DFT results

- SrCaHf2O6 (strontium calcium hafnium oxide) (I-42m), -2.4% biaxial strain in the (001) plane: LDA effective mass of electrons 1.03 mₑ
- Sr2TiSnO6 (strontium titanium tin oxide) (Fm-3m), +1% biaxial strain in the (001) plane: PBEsol (remark: doubtful) effective mass of electrons 2.88 mₑ
- MgCdGe2O6 (R3): PBE effective mass of electrons 0.25 mₑ
- GeSb2Se2Te2, sheet, -0.75% biaxial strain in its plane: TPSS (remark: doubtful) effective mass of electrons 0.32 mₑ
- RuO4 (ruthenium oxide) (C2/c), at 6 GPa: r²SCAN+D3(BJ) effective mass of electrons 3.72 mₑ
- LiSbF4 (R-3m): LDA effective mass of electrons 1.42 mₑ
- Hf3Si3N8 (P-6): LDA effective mass of electrons 0.46 mₑ
- ScInAl2N4 (scandium indium aluminum nitride) (P1), P1 order with 67% unlike pairs: PBEsol effective mass of electrons 0.29 mₑ